| Crystal | System | Functional | Remark | Result |
|---|---|---|---|---|
| decomposition of surface-bound CH3C(CH3)NC(CH3)NC(CH2)CH2 to surface-bound CH3C(CH2)NC(CH3)NC(CH2)CH2 and hydrogen adatom on Cu(111) | - | RPBE//rev-vdW-DF2 | - | activation barrier from the adsorbed reactant 1.05 eV |
| CN* → C* + N* on Mo(110) | - | optB88-vdW//rev-vdW-DF2 | not checked against measurements | reaction energy (each species adsorbed separately) -0.52 eV |
| V–Zn pair (neutral atoms, isolated) | lowest state found, head-on (180° c.m. scattering), c.m. energies | scalar-relativistic Hartree-Fock | not checked against measurements | distance of closest approach (at 1 eV) 2.390 Å; distance of closest approach (at 3 eV) 1.975 Å; distance of closest approach (at 10 eV) 1.597 Å; distance of closest approach (at 30 eV) 1.275 Å; distance of closest approach (at 100 eV) 0.978 Å; distance of closest approach (at 300 eV) 0.732 Å |
| bare Ru(0001) slab | reaction Ru(chd)(CO)3 → Ru(chd)(CO)2* + CO* (Ru(chd)(CO)3 = tricarbonyl(1,3-cyclohexadiene)ruthenium) at a full inhibitor layer of acetylacetone (enol) (bound by Hacac → C5H7O2* + ½ H2; 2.5 per nm²), 1.57 nm² supercell | rev-vdW-DF2//r2SCAN+rVV10 | not checked against measurements; the inhibitors move aside, over an unknown barrier | reaction energy (from the separated reactants to the adsorbed products) -1.45 eV |
| NH3 (one molecule) on hexagonal bilayer SiO2 (free-standing, no defects) | - | RPBE-D3(0) on r2SCAN+rVV10 geometries | r2SCAN+rVV10 missed its lab check on the few such cases measured | adsorption energy (in its physisorption well, negative if bound) -0.122 eV; energy relative to the free gas (in its well within the opening) -0.031 eV |
| gas-phase dissociation AlH2(OEt)⁺ → AlH2⁺ + OEt | - | ωB97M-V//ωB97X-D3(BJ) | not checked against measurements; a structure keeps a stray imaginary mode | dissociation energy at 0 K 2.34 eV |
| Si nitride Si-N bond cleavage by OH⁻ (Si(NHSiH3)2(NH2)-NH2 cluster, aqueous phase) | with 3 extra explicit water molecules and 1 M etchant, via an associative route | ωB97M-V/SMD//B3LYP-D4 | this method missed its lab check | electronic energy of the reactant complex relative to the separated reactants -36.7 kJ/mol; electronic energy of the first transition state relative to the separated reactants (Si-O forms) -10.7 kJ/mol; electronic energy of the first intermediate relative to the separated reactants (adduct) -50.9 kJ/mol; electronic energy of the second transition state relative to the separated reactants (H transfer) -39.7 kJ/mol; electronic energy of the second intermediate relative to the separated reactants (adduct) -64.9 kJ/mol; electronic energy of the third transition state relative to the separated reactants (Si-N breaks) -62.6 kJ/mol |
| bixbyite In2O3 | H–F complex (H(i)–F(i)), charge +1, spin 1/2, about C1 symmetry, nucleus: In with 6 O at 2.10 to 2.22 Å, 2.22 Å from the atom with the most spin | DD-PBE0 on HSE06 geometries | the defect's images may have set the spin's place | quadrupole coupling eQVzz/h of ¹¹⁵In -135 MHz; net spin on the atom (in its Voronoi cell) -0.001 electrons |